Calculated properties

GaSb (F-43m) (in shear on (110) along [1-10], other stresses relaxed) was studied in DFT-r2SCAN, where its distance between the Ga-Sb neighbours that the load stretches most (at 0% shear strain) equals 2.657 Å, its distance between the Ga-Sb neighbours that the load stretches most (at 1.4% shear strain) equals 2.657 Å, its distance between the Ga-Sb neighbours that the load stretches most (at 3.5% shear strain) equals 2.658 Å, its distance between the Ga-Sb neighbours that the load stretches most (at 7% shear strain) equals 2.659 Å, its distance between the Ga-Sb neighbours that the load stretches most (at 10.5% shear strain) equals 2.662 Å and its distance between the Ga-Sb neighbours that the load stretches most (at 14% shear strain) equals 2.667 Å.